DFT results

[HSE06+D3] krypton (#225): D_calc = 2.488 g/cm³, avg. NN distance r_NN = 4.293 angstrom, unit-cell edge length a = 6.071 angstrom, ⟨d_NN⟩ (Kr site, 12-fold coordination) = 4.293 angstrom [lab value: a = 5.72 Å (fcc, 58 K); Kr (solid, Fm-3m): density 2.801 g/cm³ (solid at the melting point)]
[PET-OMat-S (machine-learned potential)] Zr4HfTaMo2C8 (#12), -2% biaxial strain in the (001) plane: strain energy = 15.86 meV/atom, mean in-plane stress (negative in compression) = -10.93 GPa
[r2SCAN+SOC] delta-tungsten carbide, +1.5% biaxial strain in the (11-20) plane: density of electronic states g(E) within roughly 0.2 eV on either side of the Fermi level = 0.123 states/eV per atom, strain energy = 13.30 meV/atom, mean in-plane stress (negative in compression) = 13.36 GPa
[GGA-PBEsol] KZnInCl6 (#149): lowest zone-centre optic mode frequency (negative when imaginary) = 66.17 cm^-1
[SevenNet-0 (machine-learned potential)] Mn2RhN (#187) (remark: without LO-TO splitting): highest-frequency Γ mode without LO–TO splitting = 591 cm^-1
[r²SCAN] ScCu5Sb (#123): density of electronic states g(E) within roughly 0.2 eV on either side of the Fermi level = 0.454 states/eV per atom
[r²SCAN] Ag5Pd3Al (#44): unit-cell edge length a = 3.880 angstrom, lattice constant b = 8.742 angstrom, lattice parameter c = 8.546 angstrom, D_calc = 10.15 g/cm³, avg. NN distance r_NN = 2.733 angstrom, shortest Al nearest-neighbour distance = 2.662 angstrom
[r²SCAN] Li5PO5 (#12) (remark: doubtful): directionally averaged hole effective mass (harmonic mean) = 1.957 m_0
[r²SCAN] Cs2YbBrCl3 (#12): volume per atom = 36.8 A^3/atom
[SOGGA11] Ti2TaAl3 (#65): volume per atom = 16.8 A^3/atom
[GGA-PBEsol] Na2LiAg3C6 (#155): lowest zone-centre optic mode frequency (negative when imaginary) = 33.57 cm^-1, n at 193 nm = 1.499, k (193 nm) = 0.712
[N12] HfZr2VN4 (Cm): calculated E_gap = 0.00 eV
[r²SCAN] Sc4Po3Te (#221): density of electronic states g(E) within roughly 0.2 eV on either side of the Fermi level = 0.863 states/eV per atom, isotropic shear modulus μ (Hill approximation) = 24.58 GPa, isotropic Young's modulus in the Voigt–Reuss–Hill (VRH) scheme = 64.88 GPa, C11 = 137.9 GPa, C12 = 21.04 GPa, C44 = 12.54 GPa
[EAM (force field)] Fe5Ni6Al (#71), -0.75% uniaxial strain along [001]: volume per atom = 11.6 A^3/atom
[GGA-PBEsol] Ni5Pd (#123): volume per atom = 11.2 A^3/atom
[HSE06+D3(BJ)] C3H6N8 (#2), -1% biaxial strain in the (001) plane: calculated E_gap = 5.22 eV